DFT results

When tungsten molybdenum nitride (WMoN2) [P3m1] ((10-10) plane strained biaxially by +3%) is calculated with DFT (PBE), the strain energy is 28.81 meV/atom and the average in-plane normal stress (+ tensile, − compressive) is 13.04 GPa.
When titanium chromium oxide (TiCr3O6) [R3] (uniaxial strain ε = -2% along [1-100]) is calculated with MACE-MPA-0 (machine-learned potential), the strain energy is 2.270 meV/atom and the uniaxial stress (+ tensile, − compressive) is -3.417 GPa.
We ran PET-OMat-S (machine-learned potential) on Ta2TiVC4 [Pmmm] (+1.6% biaxial strain in the (010) plane, other dimensions held) and found that its strain energy is 11.52 meV/atom and its average in-plane normal stress (+ tensile, − compressive) is 10.45 GPa.
We ran SevenNet-l3i5 (machine-learned potential) on Mg14AlSb [P-6m2] (-3.6% biaxial strain in the (10-10) plane) and found that its strain energy is 8.096 meV/atom and its average in-plane normal stress (+ tensile, − compressive) is -1.692 GPa.
When a 2D form of ruthenium nickel chloride (RuNiCl6) (in-plane strain: +0.5%, biaxial) is calculated with DFT (PBEsol), the strain energy is 0.142 meV/atom and the average in-plane stress (tensile positive) is 0.297 N/m.
When Cd2Sn2Se3Te [Pmmm] ((001) plane strained biaxially by +1.5%) is calculated with PET-OMAD-S (machine-learned potential), the strain energy is 3.181 meV/atom and the average in-plane normal stress (+ tensile, − compressive) is 1.324 GPa.
When a 2D form of W2S3Se (+3% uniaxial strain along the shortest lattice vector, other dimensions fixed) is calculated with Stillinger-Weber (force field), the strain energy is 9.872 meV/atom and the uniaxial membrane stress (negative in compression) is 3.545 N/m.
When titanium aluminum nitride (Ti3AlN) [Pm-3m] ((001) biaxial strain, ε∥ = +1.5%, ε⊥ = 0) is calculated with WC, the strain energy is 6.512 meV/atom and the average in-plane normal stress (+ tensile, − compressive) is 5.124 GPa.
We ran DFT (PBE) on lithium calcium aluminum fluoride (LiCaAlF6) [P-31c] ((0001) plane strained biaxially by +2%) and found that its strain energy is 2.493 meV/atom and its average in-plane normal stress (+ tensile, − compressive) is 2.033 GPa.
When GeSiO4 [I-4] ((001) plane strained biaxially by +1.5%) is calculated with DFT (LDA), the strain energy is 0.693 meV/atom and the average in-plane normal stress (+ tensile, − compressive) is 0.527 GPa.
When indium gallium aluminum phosphide (InGa2AlP4) [Cm] ((010) plane strained biaxially by -2%) is calculated with GFN1-xTB (tight binding), the strain energy is 7.984 meV/atom and the average in-plane normal stress (+ tensile, − compressive) is -2.828 GPa.
When gamma-Sn3N4 (+5.4% [110]/[001] shear strain) is calculated with PET-OMat-S (machine-learned potential), the strain energy is 15.68 meV/atom and the shear stress is 6.816 GPa.
We ran PET-MAD-S 1.6 (machine-learned potential) on TiHfBN [R3m] ((0001) plane strained biaxially by +0.5%) and found that its strain energy is 0.844 meV/atom and its average in-plane normal stress (+ tensile, − compressive) is 2.236 GPa.
We ran DFT (PBE) on lanthanum lead niobium oxide (LaPb2NbO6) [Amm2] ((001) biaxial strain, ε∥ = +1.5%, ε⊥ = 0) and found that its strain energy is 3.311 meV/atom and its average in-plane normal stress (+ tensile, − compressive) is 2.125 GPa.
When SnGeSi2O8 [C2] ((010) plane strained biaxially by +2%) is calculated with DFT (PBE), the strain energy is 0.985 meV/atom and the average in-plane normal stress (+ tensile, − compressive) is 0.760 GPa.
When platinum palladium silicide (PtPdSi2) [Pmc21] ((010) biaxial strain, ε∥ = +3.6%, ε⊥ = 0) is calculated with SevenNet-0 (machine-learned potential), the strain energy is 32.35 meV/atom and the average in-plane normal stress (+ tensile, − compressive) is 8.494 GPa.
When hafnium titanium silicide (HfTi3Si4) [Pmmm] ((010) plane strained biaxially by -0.5%) is calculated with DFT (PBEsol) (remark: doubtful), the strain energy is 0.602 meV/atom.
When BiTl2SbS4 [C2/m] (+4.5% [100]/[010] shear strain) is calculated with PET-OMAD-S (machine-learned potential), the strain energy is 5.615 meV/atom and the shear stress is 1.570 GPa.
We ran PET-OMat-S (machine-learned potential) on Cu6FeGeS8 [F-43m] (-2.4% biaxial strain in the (001) plane, other dimensions held) and found that its strain energy is 9.743 meV/atom and its average in-plane normal stress (+ tensile, − compressive) is -3.873 GPa.
We ran PET-OMat-S (machine-learned potential) on nickel telluride (Ni5Te8) [P-3m1] ((11-20) plane strained biaxially by -0.8%) and found that its strain energy is 0.876 meV/atom and its average in-plane normal stress (+ tensile, − compressive) is -0.832 GPa.
When PbGeSSe [Pmn21] (+4.5% [001]/[100] shear strain) is calculated with PET-OMAD-S (machine-learned potential), the strain energy is 7.891 meV/atom and the shear stress is 2.336 GPa.
When perovskite CrYO3 ((100) plane strained biaxially by +1%) is calculated with MACE-MPA-0+D3(BJ) (machine-learned potential) (remark: not the ground state), the strain energy is 2.033 meV/atom and the average in-plane normal stress (+ tensile, − compressive) is 2.859 GPa.
When ZrTiO4 [Cm] (+2% biaxial strain in the (001) plane) is calculated with rigid-ion Morse (force field) (remark: doubtful), the strain energy is 10.80 meV/atom and the average in-plane normal stress (+ tensile, − compressive) is 5.997 GPa.
When In3P2As [I-4m2] ((100) plane strained biaxially by -0.8%) is calculated with PET-OMat-S (machine-learned potential), the strain energy is 1.201 meV/atom and the average in-plane normal stress (+ tensile, − compressive) is -0.888 GPa.
We ran PBE+D3(BJ) on 2H-Ag ((0001) biaxial strain, ε∥ = -3.6%, ε⊥ = 0) (remark: doubtful) and found that its strain energy is 41.36 meV/atom.
When SnGeO4 [Cmmm] (+1.8% [001]/[010] shear strain) is calculated with MACE-MPA-0 (machine-learned potential), the strain energy is 0.912 meV/atom and the shear stress is 1.460 GPa.
We ran DFT (PBEsol) on Al2NP [P3m1] (+2.25% [0001]/[1-100] shear strain) and found that its strain energy is 1.115 meV/atom and its shear stress is 1.057 GPa.
We ran DFT (PBE) on barium titanium tin oxide (Ba2TiSnO6) [P4/mmm] (+2.4% [001] uniaxial strain, lateral dimensions fixed) and found that its strain energy is 5.495 meV/atom and its uniaxial stress (+ tensile, − compressive) is 5.478 GPa.
When delta-WN ((0001) biaxial strain, ε∥ = +1.6%, ε⊥ = 0) is calculated with DFT (PBEsol) (remark: doubtful), the strain energy is 13.46 meV/atom.
When Al2ScInN4 [P2/m] (+2.4% uniaxial strain along [001]) is calculated with SevenNet-l3i5+D3(BJ) (machine-learned potential), the strain energy is 6.008 meV/atom and the uniaxial stress (+ tensile, − compressive) is 7.899 GPa.
We ran GFN1-xTB (tight binding) on Sn2GeSi5 [Cm] (uniaxial strain ε = +1.6% along [001]) and found that its strain energy is 1.226 meV/atom and its uniaxial stress (+ tensile, − compressive) is 1.040 GPa.
We ran PET-MAD-S 1.6 (machine-learned potential) on Cs4ClBr3 [Cmmm] (-1% biaxial strain in the (001) plane) and found that its strain energy is 0.889 meV/atom and its average in-plane normal stress (+ tensile, − compressive) is -0.375 GPa.